Calculated properties

## AgBiOSe (P4/nmm), (101) surface, 3.7 Å film
HSEsol+SOC results
electron affinity: 3.44 eV

## Ta3Ba4LiO12 (Im-3m), neutral Ba vacancy defect, 40-atom supercell, referenced to the pure elements
GGA-PBEsol results
formation energy: 8.85 eV

## CuAgGa4As2Te4 (C222)
PET-OMAD-S+D3(BJ) (machine-learned potential) results
formation energy: -0.15 eV/atom

## BiCa (110) (P4/mmm), film 10.5 angstroms in thickness
BEEF-vdW results
surface energy: 0.43 J/m2